Simulation summary

r2SCAN+D3(BJ) gives As2S2Se (space group P21/c) (remark: doubtful) a direction-averaged hole mass mh (harmonic mean) of 0.706 mₑ. LDA predicts that a sheet of CdAlCl4 (space group P-1) (2 layers) (remark: doubtful) has a direction-averaged hole mass mh (harmonic mean) of 4.592 mₑ. r2SCAN gives monoclinic SnSr3BaS5 (space group Cm) (remark: doubtful) a direction-averaged hole mass mh (harmonic mean) of 0.401 mₑ. PBEsol predicts that RbNaZnS2 (space group C2/c) has a direction-averaged hole mass mh (harmonic mean) of 0.881 mₑ. r2SCAN+rVV10 gives rhombohedral TiCl2 (titanium(II) chloride) (space group R3m) (remark: doubtful) a direction-averaged hole mass mh (harmonic mean) of 1.342 mₑ. LDA gives a nanosheet of orthorhombic ZrGeSeTe3 (space group Cmc21) (2 layers thick) a direction-averaged hole mass mh (harmonic mean) of 0.718 mₑ. optB88-vdW+U predicts that Ca2Zn2S3O (space group Pmm2) has a direction-averaged hole mass mh (harmonic mean) of 0.531 mₑ. PBEsol predicts that tetragonal InK3Br4 (space group I4/mmm) has a direction-averaged hole mass mh (harmonic mean) of 0.378 mₑ, a Hill shear modulus of 7.63 GPa, a Hill-averaged Young's modulus of 19.90 GPa, a C11 of 39.53 GPa and a C12 of 5.57 GPa. r2SCAN gives tetragonal SrBaCs2Te2F2 (space group P4mm) (remark: doubtful) a direction-averaged hole mass mh (harmonic mean) of 1.470 mₑ. SG4 predicts that tetragonal Zn2OSe (space group I-42d) has a direction-averaged hole mass mh (harmonic mean) of 0.213 mₑ. r2SCAN predicts that InGa4BAs6 (space group Pm) (remark: doubtful: the gap is so narrow that the bands may be inverted) has a direction-averaged hole mass mh (harmonic mean) of 0.093 mₑ. HSE06 predicts that tetragonal RbKCl4F2 (space group P4/mmm) (remark: doubtful) has a direction-averaged hole mass mh (harmonic mean) of 2.454 mₑ.